Computed values

We ran GGA-PBEsol on a (0001)-oriented Rh₃Pt surface (#194) (film 8.8 angstroms in thickness) and found that its surface energy is 2.2 J/m^2.
We ran HSE03 on a (112̄0)-oriented hcp Au surface (film 5.7 angstroms in thickness) (remark: doubtful: it includes the strain energy of another functional's geometry) and found that its surface energy is 1.0 J/m^2. Experimentally, Au (fcc, Fm-3m) has a mean surface energy of 1.4 J/m² (solid surface tension).
We ran GGA-PBEsol on a (101)-oriented Sc₃GeN surface (#127) (film 7.1 angstroms in thickness) and found that its surface energy is 1.7 J/m^2.
When the (010) surface of ScZrZn3 (Cmcm) (12.7 Å film) is calculated with r2SCAN meta-GGA, the surface energy is 1.2 J/m^2.
When a (101̄0)-oriented YNi₂In surface (#194) (film 7.5 angstroms in thickness) is calculated with GGA-PBEsol, the surface energy is 1.7 J/m^2.
We ran PET-OMat-S (machine-learned potential) on a (100)-oriented Ag₅Sn surface (#65) (film 8.4 angstroms in thickness) and found that its surface energy is 0.7 J/m^2.
When the (100) surface of Cs2SrPb2Se4 (C2/m) (8.3 Å film) is calculated with GGA-PBEsol, the surface energy is 0.1 J/m^2.
We ran r2SCAN meta-GGA on a (101̄1)-oriented Ti₂In₂N surface (#166) (film 5.4 angstroms in thickness) and found that its surface energy is 1.6 J/m^2.
We ran HSE12s on a (001)-oriented Sc₃Au₂Ga₄ surface (#12) (film 21.9 angstroms in thickness) (remark: doubtful: it includes the strain energy of another functional's geometry) and found that its surface energy is 1.1 J/m^2.
We ran GGA-PBEsol on a (112̄0)-oriented ordered YAs₀.₅Sb₀.₅ surface (#194) (film 4.2 angstroms in thickness) and found that its surface energy is 1.0 J/m^2.
When a (112̄0)-oriented K₂Pb₂AsSb surface (#156) (film 4.4 angstroms in thickness) is calculated with HSE06 hybrid DFT, the surface energy is 0.3 J/m^2.
We ran HSE06 hybrid DFT on a (100)-oriented PtAg₂ surface (#10) (film 6.9 angstroms in thickness) (remark: doubtful: it includes the strain energy of another functional's geometry) and found that its surface energy is 1.0 J/m^2.
When a (0001)-oriented NiSn₃ surface (#176) (film 5.9 angstroms in thickness) is calculated with HSE06 hybrid DFT (remark: doubtful: it includes the strain energy of another functional's geometry), the surface energy is 0.5 J/m^2.
When the (101) surface of Ta4PtNi (P4/mcc) (3.9 Å film) is calculated with PET-OMat-S (machine-learned potential), the surface energy is 2.5 J/m^2.
When the (11-20) surface of CoNi4Cu3 (P3m1) (6.2 Å film) is calculated with SOGGA (remark: doubtful: it includes the strain energy of another functional's geometry), the surface energy is 2.6 J/m^2.
We ran r2SCAN+SOC on a (111)-oriented L12 ScRh₃ surface (film 9.0 angstroms in thickness) and found that its surface energy is 2.0 J/m^2.